Calculations on hexagonal SrFeAl<sub>9</sub> (P6<sub>3</sub>/mmc) with r2SCAN yield an electrons per atom (filled shells, Fe 3d) of 7.3, a band centre from the Fermi level (filled shells, Fe 3d) of -1.57 eV, an electrons per atom (filled shells, Al 3p) of 2.2 and a band centre from the Fermi level (filled shells, Al 3p) of -3.57 eV.